{"compound": "ordered Cd₀.₅Hg₀.₅Br₂", "system": "nanosheet", "method": "DFT-LDA", "electron affinity [eV]": 4.8}
{"compound": "PdBaS₂", "space_group": "Imma", "method": "r2SCAN meta-GGA", "harmonic mean of the directional hole effective masses [m0]": 0.734}
{"compound": "ordered CdSe₀.₃₇₅Te₀.₆₂₅", "space_group": "Pm", "system": "under uniaxial strain of -3.6% in the [010] direction, other dimensions fixed", "method": "HSE03", "calculated smallest direct gap [eV]": 0.871}
{"compound": "ordered Hf₀.₅Zr₀.₅C", "space_group": "P4/mmm", "method": "r2SCAN meta-GGA", "wavenumber of the lowest-lying optical phonon at the Brillouin zone centre (negative if imaginary) [cm-1]": 179.1}
{"compound": "HfSSe", "space_group": "P3̄m1", "system": "at 4 gigapascals", "method": "DFT-LDA", "wavenumber of the lowest-lying optical phonon at the Brillouin zone centre (negative if imaginary) [cm-1]": 37.30}
{"compound": "AlHf₂C₃", "space_group": "P3̄m1", "method": "SevenNet-l3i5 (machine-learned potential)", "Hill shear modulus [GPa]": 118.0, "modulus of elasticity (Hill average) [GPa]": 293.8, "elastic stiffness c11 [GPa]": 405.8, "elastic stiffness c12 [GPa]": 109.8, "elastic stiffness c13 [GPa]": 86.59, "elastic stiffness c33 [GPa]": 357.4}
{"compound": "AlIn₂As₃", "space_group": "C222₁", "method": "PET-OMAD-S+D3(BJ) (machine-learned potential)", "formation energy per atom [eV/atom]": -0.2}
{"compound": "ordered ZrBr₂.₅Cl₁.₅", "space_group": "P1", "system": "biaxially strained by -1.2% in the (010) plane", "method": "DFT-LDA", "V/N [Å³ per atom]": 28}
{"compound": "IrNiSr₃O₆", "space_group": "R3̄c", "method": "CHGNet 0.3.0 (machine-learned potential)", "V/N [Å³ per atom]": 14}
{"compound": "SnHfGe₂O₈", "space_group": "Cmm2", "system": "biaxially strained by +2.25% in the (001) plane", "method": "DFT (PBEsol)", "distance from Ge to its farthest first-shell neighbor [Å]": 2.010, "(001) out-of-plane strain [%]": -1.326}
{"compound": "Al₂BiLaO₆", "space_group": "P3̄m1", "method": "DFT (PBE)", "calculated smallest direct gap [eV]": 2.517}
{"compound": "CrB-type YbSi", "space_group": "Cmcm", "method": "PET-OMat-S (machine-learned potential)", "remark": "without LO-TO splitting", "top zone-centre optical mode [cm-1]": 339}
{"compound": "ordered Sn₀.₅Si₀.₅O₂", "space_group": "Cmmm", "system": "ε_[100] = -0.8%, uniaxial", "method": "rigid-ion Morse (force field)", "V/N [Å³ per atom]": 10}
{"compound": "Cs4ZnCl6", "space_group": "Im-3m", "system": "-1.5% uniaxial strain along [001]", "method": "DFT (PBEsol)", "theoretical density [g/cm^3]": 3.070, "average distance from each atom to its closest neighbor [Å]": 2.818, "shortest Cs nearest-neighbour distance [Å]": 3.374, "distance from Cs to its farthest first-shell neighbor [Å]": 3.407, "average transverse strain [%]": 0.456}
{"compound": "B2NP", "space_group": "Cmm2", "system": "at 2 GPa", "method": "r2SCAN+D3(BJ)", "lattice constant a [Å]": 2.814, "lattice constant b [Å]": 6.872, "cell parameter along the c axis [Å]": 5.005, "theoretical density [g/cm^3]": 2.285, "average distance from each atom to its closest neighbor [Å]": 1.553, "shortest B nearest-neighbour distance [Å]": 1.450}
{"compound": "CoPt₂Fe", "space_group": "Pmmm", "method": "DFT (PBEsol)", "calculated bandgap energy [eV]": 0.0}
{"compound": "NbAsF", "space_group": "Cmmm", "method": "DFT-LDA", "density of states within about 0.2 eV of the Fermi energy [states/eV per atom]": 0.579}
{"compound": "HfZrNb2O8", "space_group": "P2", "method": "r2SCAN meta-GGA", "V/N [Å³ per atom]": 12}
{"compound": "ordered Ba₀.₅Ca₀.₅HfO₃", "space_group": "P4/mmm", "system": "at the lattice parameters of BaSrHf₂O₆", "method": "HSE06@PBE", "calculated bandgap energy [eV]": 5.4}
{"compound": "W₅ZrN₆", "space_group": "C2/m", "method": "DFT (PBE)", "density of states within about 0.4 eV of the Fermi energy [states/eV per atom]": 0.426}
{"compound": "Zr₂CN", "space_group": "R3̄m", "system": "biaxially strained by +0.5% in the (0001) plane", "method": "DFT (PBEsol)", "density of states within about 0.2 eV of the Fermi energy [states/eV per atom]": 0.254, "mean magnitude of the group velocity on the Fermi surface [10⁵ m/s]": 8.130, "E(ε) − E(0) [meV per atom]": 0.956, "average in-plane stress (tensile positive) [GPa]": 2.547}
{"compound": "Sn₆CuAu₅", "space_group": "P3̄m1", "method": "r2SCAN meta-GGA", "formation energy per atom [eV/atom]": -0.1}
{"compound": "TaNbP2", "space_group": "Imm2", "system": "-0.5% uniaxial strain along [100]", "method": "DFT (PBEsol)", "remark": "doubtful: the k-mesh, or the interpolation on it, may be too coarse; without LO-TO splitting", "top zone-centre optical mode [cm-1]": 401}
{"compound": "ordered Ga₀.₈₇₅Al₀.₁₂₅P₀.₇₅Sb₀.₂₅", "space_group": "Pm", "method": "WC", "remark": "doubtful: it includes the strain energy of another functional's geometry", "formation energy per atom [eV/atom]": -0.3}
{"compound": "tetragonal potassium chlorostannate", "system": "under uniaxial strain of +3% in the [001] direction, other dimensions fixed", "method": "rSCAN", "calculated bandgap energy [eV]": 3.3}
{"compound": "Mg3PAs", "space_group": "Cmme", "method": "PET-MAD-S 1.6 (machine-learned potential)", "V/N [Å³ per atom]": 22}
{"compound": "ordered TiVSi₁.₅Ge₀.₅", "space_group": "Pm", "method": "r2SCAN meta-GGA", "shortest Si nearest-neighbour distance [Å]": 2.358, "distance from Si to its farthest first-shell neighbor [Å]": 2.804}
{"compound": "defect chalcopyrite mercury selenogallate", "space_group": "I4̄", "method": "DFT (PBEsol)", "wavenumber of the lowest-lying optical phonon at the Brillouin zone centre (negative if imaginary) [cm-1]": 49.57}
{"compound": "zinc-blende cadmium monosulfide", "space_group": "F4̄3m", "system": "biaxially strained by +3% in the (111) plane", "observed": "unstrained CdS (wurtzite, zincblende): static permittivity = 8.9 (300 K)", "method": "DFT (PBE)", "remark": "doubtful", "static k value": 11}
{"compound": "Mg₂Li₂NP", "space_group": "R3m", "method": "DFT (PBE)", "harmonic mean of the directional hole effective masses [m0]": 0.381}
{"compound": "VO (vanadium(II) oxide)", "space_group": "I4/mmm", "system": "at 2 gigapascals", "observed": "VO (Fm-3m) at ambient pressure: density = 5.55 g/cm³ (298 K)", "method": "DFT (PBE)", "lattice constant a [Å]": 3.012, "cell parameter along the c axis [Å]": 4.245, "theoretical density [g/cm^3]": 5.773, "average distance from each atom to its closest neighbor [Å]": 2.123, "shortest O nearest-neighbour distance [Å]": 2.123, "distance from O to its farthest first-shell neighbor [Å]": 2.130}
{"compound": "rhombohedral double perovskite IrLaBa₂O₆", "system": "biaxially strained by -1.2% in the (0001) plane", "method": "DFT (PBE)", "(0001) out-of-plane strain [%]": 1.718}